crystal  symmetry  system  method  remark  energy of formation [eV]
SnSiO₄  No. 113  neutral O vacancy (3-fold site), 24-atom cell, from the pure elements  PBEsol  -  4.31
Al₁₂Nb  No. 204  neutral interstitial Al, 26-atom cell, Al-rich  PET-OMat-S (machine-learned potential)  -  1.40
SnPb₂S₃  No. 164  neutral S vacancy (next to 6 Pb), 24-atom cell, from the pure elements  PBE  -  2.08
cubic SrTiO3  Pm-3m  neutral Li interstitial, 40-atom cell, from the pure elements  PBEsol  doubtful  0.77
L10 iron platinum  No. 123  neutral Pt vacancy, 32-atom cell, Pt-rich  PBEsol  -  2.62
hexagonal GST-147  -  neutral Te vacancy (site 2 of 4), 36-atom cell, from the pure elements  LDA  -  1.69
Zn₃MgO₄  No. 156  neutral O vacancy (site 4 of 4), 32-atom cell, from the pure elements  r2SCAN  doubtful: it includes the strain energy of another functional's geometry  4.03
Al₂Ga₃As₂Sb₃  No. 8  neutral Al vacancy (next to 3 As and 1 Sb), 30-atom cell, from the pure elements  r2SCAN  doubtful  3.64
Pd₂Si (palladium silicide)  No. 139  neutral interstitial Si, under +1.5% of biaxial strain in the (001) plane, 24-atom cell, Si-rich  LDA  doubtful: it includes the strain energy of another functional's geometry  0.83
Ga₂PtZr₆  No. 189  neutral Zr vacancy (14-fold site), 27-atom cell, from the pure elements  PBE  -  2.54
Pd₆GeSi₂  No. 143  neutral Si vacancy (site 1 of 2), 27-atom cell, from the pure elements  SCAN  doubtful: it includes the strain energy of another functional's geometry  3.03
MoRe₃O₁₂  No. 123  neutral O vacancy (site 1 of 4), 32-atom cell, from the pure elements  r2SCAN  doubtful  4.01